Calculated properties

We ran r2SCAN on Cs2PbSi (I41cd) and found that its energy of formation is -0.20 eV/atom. We ran r2SCAN on Li2SrMgF6 (R3) and found that its energy of formation is -3.61 eV/atom. When Si28BC31P4 (P-43m) is calculated with r2SCAN, the energy of formation is -0.22 eV/atom. We ran r2SCAN on Fe2NiH (P-3m1) and found that its energy of formation is 0.04 eV/atom.